Calculated properties

Q: What does HSE06 ΔSCF on r2SCAN+rVV10 geometries give for a Si atom (in Cl2HSi; bonded to H and 2 Cl, and to Si of the surface) of the adsorbed product of the step Si-H* + SiHCl3 → Si-SiHCl2* + HCl on Si(100)-(2×1), with one H on each dimer atom (coverage 0.85 per nm²) (remark: its lab check passed, but had no case like this; the product may have lower forms)?
A: The Si 2p3/2 core-level binding energy (CLBE, from the surface's pre-adsorption vacuum level, aligned to one measured peak) is 106.46 eV and the silicon 2p3/2 core-electron binding energy shift (ΔCEBE) from the same level in the substrate is 2.55 eV.

Q: What does r2SCAN ΔSCF on r2SCAN+rVV10 geometries give for a surface Si atom (bonded to 3 O, and to O of the adsorbate; 3.8 Å below the adsorbate-free surface's top heavy atom) beside adsorbed atomic O on α-cristobalite SiO2(101) surface with 2.4 OSi(CH3)3 and 2.4 OH groups per nm² (0.61 nm⁻² coverage) (remark: its lab check passed, but had no case like this; one of several forms of this termination; at best metastable, as a reacted form is lower; a bond of the surface opens)?
A: The Si 2p3/2 core-level binding energy (CLBE, from the surface's pre-adsorption vacuum level, aligned to one measured peak) is 107.83 eV, the silicon 2p3/2 core-electron binding energy shift (ΔCEBE) from the same level in the substrate is -0.01 eV, the initial-state term of ΔE_B(Si 2p3/2) relative to the substrate line is 0.02 eV and the Si 2p3/2 final-state shift vs. the substrate line is -0.03 eV.

Task: estimate the PBEsol ΔSCF on r2SCAN+rVV10 geometries result for a surface Si atom (bonded to 4 Ni and Si, and to O of the adsorbate; level with the adsorbate-free surface's top heavy atom) beside intact adsorbed H2O2 on clean NiSi(010) slab (Miller indices referred to the Pnma cell with b shortest) (0.89 nm⁻² coverage) (remark: its lab check passed, but had no case like this; the thin slab distorts; the surface is metastable, as it has a lower form; at best metastable, as a reacted form is lower).
Answer: Si 2p3/2 binding energy (referenced to the Fermi level, calibrated to one measured line) 100.14 eV and silicon 2p3/2 core-electron binding energy shift (ΔCEBE) from the same level in the substrate 0.37 eV

Task: estimate the r2SCAN ΔSCF on r2SCAN+rVV10 geometries result for a surface Si atom (bonded to 3 Co and Si, and to C of the adsorbate; level with the adsorbate-free surface's top heavy atom) beside intact adsorbed HCHO on bare CoSi2(111), ending in a Si-Co-Si trilayer (coverage 0.91 per nm²) (remark: its lab check passed, but had no case like this).
Answer: Si 2p3/2 binding energy (referenced to the Fermi level, calibrated to one measured line) 98.96 eV, silicon 2p3/2 core-electron binding energy shift (ΔCEBE) from the same level in the substrate -0.43 eV, initial-state term of ΔE_B(Si 2p3/2) relative to the substrate line -0.32 eV and Si 2p3/2 final-state shift vs. the substrate line -0.11 eV

Task: estimate the PBEsol ΔSCF on r2SCAN+rVV10 geometries result for a Si atom (bonded to 2 H, and to N of the surface) of intact adsorbed SiH2 on (0001) face of beta-Si3N4 bearing 6.0 NH2 and 6.0 NH species per square nanometre (0.67 nm⁻² coverage) (remark: its lab check passed, but had no case like this).
Answer: Si 2p3/2 core-level binding energy (CLBE, from the surface's pre-adsorption vacuum level, aligned to one measured peak) 103.30 eV and silicon 2p3/2 core-electron binding energy shift (ΔCEBE) from the same level in the substrate -1.25 eV